First-principles data

compound; symmetry; case; method; remark; result
InGaZnO4 in the amorphous state; -; "O atom (bonded to 2 In and 1 Ga; 3.14 Å from the defect) at an O vacancy holding two H (charge 0; as two H on metals; the missing O was bonded to 2 In and 1 Zn; nearest metals In at 2.0 Å, In at 2.4 Å, Zn at 3.2 Å, Ga at 3.3 Å and Ga at 3.6 Å)"; HSE06 on r²SCAN geometries; "such values missed their lab check; a learned potential made the glass"; quadrupole coupling C_Q of ¹⁷O 4.55 MHz
a 5-layer stack of MoS2 in AbA BcB CbC BaB AbA stacking; -; sites lettered from the bottom, anions in capitals; DFT (LDA); "not checked against measurements; the LDA lacks long-range dispersion"; interlayer binding energy (per interface) 12.73 meV/Å²
the reaction cyclo[C(CHCH2)CHCHCHCHCH]* → cyclo[C(CHCH)CHCHCHCHCH]* + H* on Ru(10-15); -; -; RPBE//rev-vdW-DF2; not checked against measurements; reaction energy (each species adsorbed separately) 0.14 eV
diamond cubic Si; -; substitutional magnesium, net spin 2 μB at charge 0 and 1 μB at charge -1; DFT (r2SCAN); "the spin is unsure; this method missed its lab check"; "transition level above valence band (0/-1) 0.33 eV; transition level below conduction band (0/-1) 0.45 eV"
AlOF (amorphous); -; reaction Al* + 3 F* + Hhfac(g) → Al vacancy + AlF2(hfac)(g) + HF(g) at a top Al atom (originally bonded to 4 F and 2 O), in a rebuilt form of the surface, 1.39 nm² cell; ωB97M-V//r²SCAN+rVV10; "r2SCAN+rVV10 missed its lab check on which materials etch; one site of one small amorphous model"; overall reaction energy per atom removed 4.47 eV
gas-phase dissociative ionization e⁻ + GeMeI3 → GeI3⁺ + CH3 + 2 e⁻; -; -; B2GP-PLYP-D3(BJ)//ωB97X-D3(BJ); not checked against measurements; thermochemical threshold energy at 0 K 10.45 eV
bixbyite In2O3; Ia-3, #206; vanadium dopant on an indium site, on the In site with 6 O neighbours at a mean 2.19 Å, net spin 0 μB at charge +2 and 1 μB at charge +1; DFT (r2SCAN); "from an extrapolated curve; such barriers missed their lab check, and real ones can be far lower"; Marcus capture barrier (electron capture at charge +2) 0.05 eV
β-Si3N4(0001) with 6.0 Si-H and 6.0 NH per nm²; -; "band of the bend of SiH bonded to three N (mixed with the antisymmetric Si-N stretch of NH bonded to two Si; the higher in wavenumber of 2 such; 3 modes per cell), 1.5 nm² cell"; r²SCAN+rVV10; "such values missed their lab check in r2SCAN+rVV10; less sure, as it couples to atoms that were held"; "harmonic wavenumber (intensity-weighted mean) 933 cm-1; harmonic wavenumber with D in place of H 720 cm-1"
Σ3 (111)[1-10] symmetric tilt grain boundary in bcc W; -; pulled along its normal at 0 K with the lateral lattice held, 30-site bicrystal 4.5 Å across at its narrowest with boundaries 14 Å apart, 450 eV cutoff; DFT (r2SCAN); -; "mean lateral stress (at the highest normal stress, tension positive) 30.1 GPa; shear stress on the boundary plane (at the highest normal stress) 0.0 GPa"
ring-closed C(CH2CH3)CH2CH2CH2CH2 adsorbed on the silicon-terminated (111) face of NiSi2; -; -; RPBE//rev-vdW-DF2; the same calculation in rev-vdW-DF2 missed its lab check; formation energy (against CH4(g) and H2(g)) 6.33 eV
hydroxylated (101) surface of α-cristobalite SiO2 with 4.9 single silanol groups nm⁻²; -; "etch step (*CH2)2(*O)SiF + HF(g) → (*CH2)(*O)SiF2 + *CH3 (HF breaking the Si-C back bond; CH2 in place of two of the site's O neighbours), 1.63 nm² cell"; HSE06-D3(BJ)//r²SCAN+rVV10; not checked against measurements; "adsorption energy before reaction (negative if bound) -0.63 eV; reaction energy (from the separated reactants to the product) -0.84 eV"
amorphous phase of In-Ga-Zn-O with 1:1:2 cation stoichiometry; -; "In atom (with a share of the trapped electrons; neighbours O at 2.10, 2.20 and 2.21 Å; nearest metal In at 2.86 Å; 1.7 Å from the defect) at an O vacancy holding one H (charge -1; as H on metal; the missing O was bonded to 1 In, 1 Ga and 2 Zn; nearest metals In at 1.7 Å, In at 2.1 Å, Zn at 2.2 Å, Ga at 2.7 Å and Zn at 3.2 Å)"; LAK ΔSCF on r²SCAN geometries; "not checked against measurements; a learned potential made the glass; metals trap two of the electrons, and in HSE06 such forms are almost never as stable as charge +1; includes a lasting rearrangement of the glass; without the cell's charged background, about 0.2 eV higher per unit of positive charge"; core-level In 3d binding-energy shift (relative to its element's mean in the defect-free film) -0.18 eV